diffusion of the O vacancy along the (01-12) twin boundary in corundum Al2O3, charge 0 by DD-PBE0 (remark: not checked against measurements; not relaxed in its magnetic state) → segregation energy relative to the same defect in bulk Al<sub>2</sub>O<sub>3</sub> (negative = favourable) -0.13 eV